Computed values

YWN<sub>3</sub> (No. 11), Y<sub>W</sub>
functional: DD-RSH-CAM
transition level above valence band (+2/+1): 1.26 eV
transition level below conduction band (+2/+1): 1.50 eV
transition level above valence band (+1/-2): 1.57 eV
transition level below conduction band (+1/-2): 1.19 eV
transition level above valence band (-2/-3): 1.60 eV
transition level below conduction band (-2/-3): 1.17 eV

tetragonal ZrO<sub>2</sub>, Pd<sub>Zr</sub>
functional: DD-RSH-CAM
transition level above valence band (-2/-3): 4.20 eV
transition level below conduction band (-2/-3): 2.46 eV
transition level above valence band (-3/-4): 5.12 eV
transition level below conduction band (-3/-4): 1.54 eV

alpha-quartz SiO<sub>2</sub> (No. 154), C<sub>O</sub>–N<sub>O</sub>
functional: r²SCAN
remark: C_O–N_O(-1) has rearranged away from the named sites; C_O–N_O(-1) may not be converged
transition level above valence band (0/-1): 4.45 eV

Ba<sub>2</sub>CaAl<sub>2</sub>P<sub>4</sub> (No. 12), Si<sub>Al</sub>
functional: HSE
transition level above valence band (+1/0): 1.00 eV
transition level below conduction band (+1/0): 0.02 eV

Mg<sub>2</sub>HgS<sub>3</sub> (No. 43), Hg<sub>Mg</sub>, Wyckoff position 16b at (0.0, 0.17, 0.5)
functional: DD-RSH-CAM
transition level above valence band (+2/0): 0.65 eV
transition level below conduction band (+2/0): 2.84 eV

Au<sub>3</sub>SbS<sub>3</sub> (No. 161), P<sub>S</sub>
functional: HSE
transition level above valence band (+1/0): 0.30 eV
transition level below conduction band (+1/0): 1.71 eV
transition level above valence band (0/-1): 0.97 eV
transition level below conduction band (0/-1): 1.04 eV

Rb6InP3S14 (C2/c), interstitial H
functional: r2SCAN+rVV10 with HSE06 band edges
transition level above valence band (+1/0): 1.79 eV
transition level below conduction band (+1/0): 1.27 eV
transition level above valence band (0/-1): 1.87 eV
transition level below conduction band (0/-1): 1.19 eV

β-Ga2O3 (C2/m), Li on Ga's site next to Ti on Ga's site
functional: PBE0
transition level above valence band (+2/+1): 0.91 eV
transition level above valence band (+1/0): 1.39 eV
transition level above valence band (0/-1): 1.56 eV

Sr2V2O7 (C2/m), F on O's site, site 4i at 0.37 0 0.71
functional: r2SCAN with HSE06 band edges
transition level above valence band (+1/0): 3.10 eV
transition level below conduction band (+1/0): 1.79 eV

As2SeS2 (P21/c), S on As's site, site 4e at 0.05 0.13 0.28
functional: r2SCAN+rVV10 with HSE06 band edges
remark: further charges may be stable
transition level above valence band (+1/-1): 0.97 eV
transition level below conduction band (+1/-1): 0.82 eV

PbTi<sub>3</sub>O<sub>7</sub> (No. 11), O<sub>i</sub>
functional: HSE
remark: further charges may be stable
transition level above valence band (0/-2): 1.43 eV
transition level below conduction band (0/-2): 1.89 eV

zinc blende InP, N<sub>P</sub>–H<sub>i</sub>
functional: r²SCAN
transition level above valence band (+1/0): 1.00 eV

Tm<sub>4</sub>O<sub>4</sub>(BO<sub>3</sub>)Cl (No. 14), V<sub>Cl</sub>
functional: DD-RSH-CAM
remark: further charges may be stable; 4f levels left out
transition level above valence band (+1/0): 5.87 eV
transition level below conduction band (+1/0): 2.21 eV
transition level above valence band (0/-1): 6.65 eV
transition level below conduction band (0/-1): 1.43 eV

CaHfTi2O7 (P-1), Nb on Ti's site, site 2i at 0.13 0.88 0.25
functional: HSE
transition level above valence band (+1/0): 3.81 eV
transition level below conduction band (+1/0): 0.82 eV
transition level above valence band (0/-1): 4.30 eV
transition level below conduction band (0/-1): 0.33 eV

bixbyite In<sub>2</sub>O<sub>3</sub>, Sn<sub>In</sub>–F<sub>i</sub>
functional: HSE
remark: Sn_In–F_i(+1) is lower with its parts further apart
transition level above valence band (+1/0): 0.41 eV
transition level below conduction band (+1/0): 2.19 eV

Ag<sub>2</sub>ZnSiS<sub>4</sub> (No. 7), Ag<sub>Zn</sub>
functional: DD-RSH-CAM
remark: further charges may be stable
transition level above valence band (+1/0): 0.33 eV
transition level below conduction band (+1/0): 3.21 eV
transition level above valence band (0/-1): 0.79 eV
transition level below conduction band (0/-1): 2.75 eV